Simulation summary

crystal & system & method & remark & result \\
\hline
fully strained (unrelaxed in-plane) epitaxial Cu layer on Al(100) & - & PBEsol & the same calculation in r2SCAN+rVV10 missed its lab check on wetting & ΔE per atom for adding monolayer 1 from unstrained bulk metal (< 0 for wetting) 0.09 eV; ΔE per atom for adding monolayer 2 from unstrained bulk metal 0.15 eV; ΔE per atom for adding monolayer 3 from unstrained bulk metal 0.04 eV; change in surface energy on adding the first monolayer, relative to the bulk metal 0.18 J m⁻²; adsorption energy per atom of the first monolayer, free-atom reference (positive = exothermic) 3.99 eV; first-monolayer subsurface energy relative to the surface overlayer, per atom (negative if burial is favoured) -0.38 eV \\
the reaction CHCH2CCCH* → CH2CCCH* + CH* on Rh(211) & - & harmonic transition-state theory on r2SCAN+rVV10//rev-vdW-DF2 & the same calculation in rev-vdW-DF2 missed its lab check on barriers; the slab's lower magnetic state isn't used & log10(k_f/s⁻¹) at 200 °C 6.4; log10(k_f/s⁻¹) at 300 °C 7.6; log10(k_f/s⁻¹) at 400 °C 8.5; log10 of the reverse rate coefficient in s⁻¹ per surface site at 300 °C, for unit coverages of the reacting species -0.1 \\
interstitial Al in amorphous MgAl2O4 & charge state 0, averaged over the lowest-energy site in each cell & DD-PBE0 on r2SCAN geometries & not checked against measurements; a learned potential made the glass; an electronic state is unsure & solution energy relative to a free Al atom -0.60 eV \\
gaseous pyrazine & - & B2GP-PLYP-D3(BJ)//ωB97X-D3(BJ) & not checked against measurements; more diffuse functions might bind the anion more; the ion is at best metastable & anion vertical detachment energy 0.01 eV \\
OH/H2O-terminated AlN(0001) (3:1, one adsorbate on each top Al atom) & Hf atom (bonded to 4 Cl, and to 3 O of the surface) of intact adsorbed HfCl4, surface coverage 1.00 nm⁻² & PBEsol ΔSCF on r2SCAN+rVV10 geometries & not checked against measurements; the slab has an unscreened polarization field; the surface is metastable, as it has a lower form; at best metastable, as a reacted form is lower; a bond of the surface opens; less sure for a transition metal in a compound & Hf 4f7/2 binding energy shift relative to Hf bonded to 4 Cl in gas-phase HfCl4 -2.45 eV \\
amorphous indium gallium zinc oxide with an atomic ratio of In:Ga:Zn = 5:1:6 & Zn atom (neighbours O at 1.93, 1.94, 1.96 and 2.03 Å; nearest metal Zn at 2.91 Å; 4.52 Å from the defect) at interstitial H (charge 0; as H on metal; nearest metals Zn at 1.7 Å, In at 2.3 Å, In at 2.5 Å, In at 3.1 Å and Zn at 3.2 Å) & r2SCAN & a learned potential made the glass; the structure isn't a minimum in HSE06; the isotropic part lacks core polarization; this form is never the stable one in HSE06 & a_iso(⁶⁷Zn) -3.6 MHz; ⁶⁷Zn hyperfine principal value (smallest in magnitude) -2.2 MHz; principal ⁶⁷Zn hyperfine coupling constant of intermediate magnitude -3.3 MHz; ⁶⁷Zn hyperfine tensor eigenvalue of greatest magnitude -5.3 MHz \\
β-Si3N4 & titanium interstitial, charge +1, spin 3/2, about S6 symmetry, nucleus: Si with 4 N at 1.73 to 1.74 Å, 4.53 Å from the atom with the most spin, mean of 6 alike & DD-PBE0 on HSE06 geometries & - & net unpaired spin inside the atomic Voronoi polyhedron 0.003 electrons \\
Sr-doped wurtzite ZnO with Sr on 33.3% of cation sites & zero external stress, random alloy modelled by one Zn32Sr16O48 SQS & LDA & not checked against measurements & a-axis lattice constant 3.411 Å; c-axis lattice constant 5.362 Å \\
beta-Ga2O3 & gallium vacancy next to a nitrogen-on-oxygen substitution, charge +4, at a 4-fold site of Ga and a 4-fold site of O, C1 but nearly Cs symmetry, local vibrational mode: the 3rd highest of 3, mostly of atoms other than the defect's N & PBEsol at r2SCAN's lattice & its lab check passed, but had no case like this & harmonic vibrational frequency 1066 cm-1 \\
amorphous indium gallium zinc oxide with an atomic ratio of In:Ga:Zn = 2:3:1 & O atom (bonded to 1 In and 2 Ga at 1.80 to 2.19 Å), non-defective cell, melt-quench realization 1 & HSE06 on r2SCAN geometries & such values missed their lab check; a learned potential made the glass & ¹⁷O C_Q 4.54 MHz \\
BaZrO3 crystallized in a perovskite lattice & epitaxial (001) film, 0% in-plane biaxial strain, I4/mcm symmetry & DD-PBE0 on r2SCAN+rVV10 geometries & not checked against measurements; its symmetry isn't settled & computed E_gap 5.07 eV \\
isolated neutral Ga–Sn atom pair & lowest-lying state found, measured from the free-atom dissociation limit & scalar-relativistic LDA & not checked against measurements & interaction energy at a separation of 0.7 Å 723.9 eV; interaction energy at a separation of 0.8 Å 445.2 eV; interaction energy at a separation of 0.9 Å 275.2 eV; interaction energy at a separation of 1 Å 168.9 eV; interaction energy at a separation of 1.1 Å 104.3 eV; interaction energy at a separation of 1.2 Å 65.22 eV \\
O-covered Ir(111) (0.25 ML, fcc sites, 2×2) & surface Ir atom (bonded to O and 9 Ir, and to W of the adsorbate; 1.1 Å below the adsorbate-free surface's top heavy atom; one of 2 alike) beside reacted W(CO)6 (split into C4O4W (on Ir and O) and 2 × CO (on Ir)), surface coverage 0.98 nm⁻² & r2SCAN ΔSCF on r2SCAN+rVV10 geometries & its lab check passed, but had no case like this; other products may be lower & Ir 4f7/2 BE (vs. E_F, one-point calibration to experiment) 60.72 eV; Ir 4f7/2 core-level shift with respect to the substrate line -0.09 eV; Ir 4f7/2 BE shift from the substrate line (initial-state part only) -0.12 eV; final-state term of ΔE_B(Ir 4f7/2) relative to the substrate peak 0.03 eV \\
Si(CH3)(OC(CH3)(CHC(CH3)(O)))* on Ru(0001) & - & rev-vdW-DF2 & - & total net Bader charge summed over the adsorbate atoms -0.32 e; adsorption-induced work function shift Δφ for a surface area of 1.02 nm² per adsorbate -0.94 eV; highest harmonic vibrational frequency of the adsorbate 3036 cm-1 \\
product complex of the gas-phase protolysis NiCp2 + CH3OH → Ni(CH3O)Cp + CpH & S = 1 & r2SCAN-D4//ωB97X-D3(BJ) & not checked against measurements & 298 K enthalpy referenced to the isolated reactants 53.9 kJ/mol \\
MgO in the rock-salt structure with Be occupying 2 of the 16 Mg sites in the cell & (001) layer commensurately strained to NbN, single SQS realization, P1 space group & PBEsol & not checked against measurements & strain energy relative to the unstrained cell 50.2 meV per formula unit; average in-plane stress (tensile positive) 8.3 GPa; externally imposed biaxial lattice strain (tension taken as positive) 4.58 % \\
A-La2O3 & oxygen vacancy next to a germanium-on-lanthanum substitution, most stable geometry for each charge state & DD-r2SCAN & not checked against measurements & minimum eigenvalue of the elastic dipole tensor P(q = +1), electron chemical potential at the VBM (positive for a defect that expands the host) -8.6 eV; P_2 (principal elastic dipole components ordered P_1 ≤ P_2 ≤ P_3, positive = expansive), q = +1, E_F = E_VBM -7.3 eV; largest principal value of the elastic dipole tensor in charge state +1 with the Fermi level at the VBM (positive for lattice expansion) 4.7 eV \\
isolated neutral P–As atom pair & lowest-lying state found, measured from the free-atom dissociation limit & scalar-relativistic LDA & not checked against measurements & interaction energy at a separation of 1.8 Å -4.954 eV; interaction energy at a separation of 2 Å -5.700 eV \\
fcc copper (211) with a clean, smooth surface & p(1×1) cell & LAK + Boltzmann transport & the same calculation in r2SCAN missed its lab check & drift-momentum loss fraction 1 − p on electron scattering (specular = 0) 0.396; direction-averaged (ρ − ρ_bulk)·d per surface of a thick film 4.75 μΩ cm nm; excess resistivity × film thickness per surface, thick-film limit, for current flow along [01-1] 3.83 μΩ cm nm; excess resistivity × film thickness per surface, thick-film limit, for current flow along [1-1-1] 5.68 μΩ cm nm; diffuse scattering fraction 1 - p before relaxation (0 for specular scattering) 0.411; resistivity increase due to surface scattering times film thickness, per surface, for thick films with specularity set to zero 12.02 μΩ cm nm \\
reaction AlCpI2* → AlI2* + (Cp)* on Al-terminated Al3Ta(110) & - & harmonic transition-state theory on rev-vdW-DF2 & this method missed its lab check on barriers & log10(k_f/s⁻¹) at 200 °C 7.9; log10(k_f/s⁻¹) at 300 °C 8.7; log10(k_f/s⁻¹) at 400 °C 9.3; log10 of the reverse rate coefficient in s⁻¹ per surface site at 300 °C, for unit coverages of the reacting species 10.5; log10 of the reactive sticking probability at 300 °C 0.0 \\
the 180° domain wall on (21-30) in wurtzite AgI & an IDB* with a kink every 2½ cells, whose step moves those kinks & PBEsol & not checked against measurements & ΔP across the domain wall 44.3 μC cm⁻² \\
the hcp Ru(0001) / fcc Al(111) junction & listed from the bottom up, strained by up to 2.2%, close-packed rows parallel & r2SCAN & this method missed its lab check; an idealized interface & W_adh, Al on Ru 4.86 J m⁻² \\
a-SiO2/a-InGaZnO4 stack & In atom (bonded to 4 O at 1.95 to 2.20 Å; 3.1 Å from the defect's centre; 0.7 Å into the amorphous SiO2 from the interface) at an O vacancy with added H (charge +3; 1.2 Å into the amorphous InGaZnO4 from the interface) in a stack & HSE06 & one small model of the interface; includes a wider rearrangement of the stack; atoms move off their sites; the passivant doesn't stay bonded at the defect & ground-state IAO charge of In 1.35 e \\
baddeleyite (ZrO2) & titanium-on-zirconium substitution, charge +2, spin 1, about C1 symmetry, nucleus: O with 3 Zr at 2.04 to 2.16 Å, 2.78 Å from the atom with the most spin & HSE06 & a lower, rearranged state exists & oxygen-17 hyperfine interaction tensor eigenvalue closest to zero 0.08 MHz; ¹⁷O HFC principal value A_ii (second largest in magnitude) 0.19 MHz; principal component of A(¹⁷O) with the largest absolute value -7.69 MHz; core contribution to the ¹⁷O Fermi contact term 2.12 MHz \\